Compound, Case, Theory, Remark, Lower limit of the log10 uptake rate ratio (H-terminated Si/SiO2) at 150 °C, Lower limit of the log10 uptake rate ratio (H-terminated Si/SiO2) at 250 °C, Lower limit of the log10 uptake rate ratio (H-terminated Si/SiO2) at 350 °C, Upper limit at 150 °C of log10(uptake rate on H-terminated Si / uptake rate on SiO2), Upper limit at 250 °C of log10(uptake rate on H-terminated Si / uptake rate on SiO2), Upper limit at 350 °C of log10(uptake rate on H-terminated Si / uptake rate on SiO2)
"Si(100)-(2×1), with one H on each dimer atom versus amorphous SiO2 with 4.1 OH per nm²", "initial uptake of RuO4 with no inhibitor, precursor at 10 Pa", transition-state theory on HSE06-D3(BJ)//r2SCAN+rVV10 (no better than guessing on published processes), "r2SCAN+rVV10 missed its lab check on sticking probabilities; first steps on ideal surfaces, not a film's selectivity; one patch of a glass that a learned potential made; the limits are for a further step that takes 1 s or no time; the slab has a lower form; this approach missed its lab check on selectivity; uptake on H-terminated Si may be too high", 13.4, 11.6, 10.4, 25.0, 23.3, 22.2